Simulation summary

At the r²SCAN level, Gd on the Ti site (GdTi) in rhombohedral BaTiO3 shows a nearest-neighbour Gd–O distance, charge state +1 of 2.18 Å, a Gd displacement from the ideal lattice site, charge state +1 of 0.15 Å, a nearest-neighbour Gd–O distance, charge state -1 of 2.20 Å and a Gd displacement from the ideal lattice site, charge state -1 of 0.11 Å.

At the r²SCAN level, Gd on the Te site (GdTe) in α-TeO2 (#92) shows a nearest-neighbour Gd–O distance, charge state +2 of 2.26 Å, a Gd displacement from the ideal lattice site, charge state +2 of 0.92 Å, a nearest-neighbour Gd–O distance, charge state +1 of 2.24 Å, a Gd displacement from the ideal lattice site, charge state +1 of 0.61 Å, a nearest-neighbour Gd–O distance, charge state -1 of 2.22 Å and a Gd displacement from the ideal lattice site, charge state -1 of 0.42 Å.

According to HSE06, Gd on the Ta site (GdTa) in Aurivillius-phase SrBi2Ta2O9 (#36) has a nearest-neighbour Gd–O distance, charge state 0 of 2.17 Å, a Gd displacement from the ideal lattice site, charge state 0 of 0.32 Å, a nearest-neighbour Gd–O distance, charge state -2 of 2.16 Å and a Gd displacement from the ideal lattice site, charge state -2 of 0.16 Å.

At the HSE06 level, Gd on the Ta site (GdTa) in ferroelectric LiTaO3 shows a nearest-neighbour Gd–O distance, charge state -2 of 2.17 Å and a Gd displacement from the ideal lattice site, charge state -2 of 0.06 Å.